First-principles data

Q: What does PBEsol give for rhombohedral BaGeN in R-3m?
A: The volume is 23.8 Å³/atom.

Q: What does r²SCAN+D3(BJ) give for rhombohedral In3GaSe4 in R3m (+3% (0001) biaxial strain, out-of-plane dimension fixed)?
A: The lowest optical phonon at the zone centre (negative if imaginary) is 15.26 cm⁻¹.

Q: What does PET-OMAD-S (machine-learned potential) give for monoclinic Sr2Cd4AlInSi2 in C2 (pressure: 1.5 GPa) (remark: without LO-TO splitting)?
A: The highest zone-center phonon frequency is 333 cm-1.

Q: What does vdW-DF-cx give for rhombohedral KSnBr3 in R3c?
A: The volume is 36.5 Å³/atom.